When the GaInO4Zn(11-20) surface (R3m, no. 160) (t_film = 5.0 Å) is calculated with PBEsol, the surface energy is 1.2 J/m².
We ran PBEsol on the (010) surface of Ni2GeSi (Pmc21) (11.5 Å film) and found that its work function is 4.4 eV.
When a neutral In vacancy (next to 4 As) in In5P2As3 (Imm2) (30-atom cell, from the pure elements) is calculated with MACE-MPA-0 (machine-learned potential), the defect formation energy is 2.1 eV.
When C5Nb2TaW3 (Cm, no. 8) is calculated with PET-MAD-S 1.6 (machine-learned potential), the volume is 11 Å³ per atom.
When the CoFe2Ni(110) surface (P4/mmm, no. 123) (t_film = 5.1 Å) is calculated with MACE-MPA-0 (machine-learned potential), the surface energy is 2.3 J/m².
When Al2Ga3InN6 (P31m, no. 157) is calculated with PBEsol, the energy of formation is -0.8 eV per atom.
We ran r²SCAN+D3(BJ) on a sheet of 3R-GaSe (3-layer slab) and found that its electron affinity is 3.7 eV. Measurements on GaSe (phase not stated) find an electron affinity of 3.35 eV.
We ran PBEsol on the rhombohedral perovskite AlBiO3(11-20) surface (t_film = 10.8 Å) and found that its electron affinity is 3.4 eV.
When the (110) surface of AlN (F-43m) (4.7 Å film) is calculated with r2SCAN, the surface energy is 2.6 J/m².
We ran HSE06+D3(BJ) on a sheet of rhombohedral Sb2Se3 (layer number N = 1) and found that its theoretical smallest direct gap is 1.225 eV. As measured, bulk Sb2Se3 (phase not stated) has a smallest direct gap of 1.17 eV (polycrystal, stoichiometric).
We ran PET-OMat-S (machine-learned potential) on a neutral missing Zn atom in ordered ZnTe0.25Se0.75 (P-43m, no. 215) (32-atom supercell, elemental reference states) and found that its defect formation energy is 2.7 eV.
We ran LDA on O4TaW (Cmmm, no. 65) and found that its density of states within about 0.2 eV of the Fermi level is 0.431 states/eV per atom.
We ran PBEsol on the (10-10) surface of delta′-NbN (P63/mmc) (10.3 Å film) and found that its density of states within about 0.2 eV of the Fermi level is 0.513 states/eV per atom.
We ran LDA on the Si-I(110) surface (3.8 Å film with H-terminated surfaces) and found that its electron affinity is 3.2 eV.
When a sheet of 6H-CdI2 (P-3m1, no. 164) (layer number N = 1) is calculated with PBE+D3(BJ), the electron affinity is 3.8 eV.
When the monoclinic AlGaO3(100) surface (t_film = 11.8 Å) is calculated with PBE, the surface energy is 0.6 J/m².
When the Cu4S4Ti(001) surface (I-42m, no. 121) (t_film = 15.7 Å) is calculated with WC, the ionization potential is 5.8 eV.
We ran PBE on Pb2Pd (I4/mcm, no. 140) and found that its density of states within about 0.2 eV of the Fermi level is 0.488 states/eV per atom.
We ran LDA on zinc-blende SiGe (F-43m) and found that its highest zone-centre vibration of the computed cell is 417.3 cm⁻¹ and its energy of mixing from Ge and Si in the Fd-3m structure is 20.04 meV/atom.
We ran r2SCAN on the rock-salt ClLi(110) surface (Fm-3m, no. 225) (t_film = 14.3 Å) and found that its electron affinity is 1.1 eV.
We ran PBEsol on Fe2NiW2 (Cmmm, no. 65) and found that its density is 14.53 g/cm³, its mean distance to the nearest neighbour is 2.528 Å, its lattice constant a is 3.634 Å, its lattice constant b is 19.20 Å, its lattice constant c is 3.526 Å and its mean distance from Fe to its 8 nearest neighbours is 2.558 Å.
When Cd4TeSe3 (P-43m) is calculated with SevenNet-l3i5 (machine-learned potential), the bulk modulus is 41 GPa.
When a sheet of BiSb3TeSe5 is calculated with HSE06@PBE, the electron affinity is 4.6 eV.
We ran PBEsol on Ni2PdPt (Pmmm, no. 47) and found that its density of states within about 0.2 eV of the Fermi level is 1.556 states/eV per atom, its spin polarisation near the Fermi level is -65.24 % and its largest spin moment on one atom is 0.768 μB.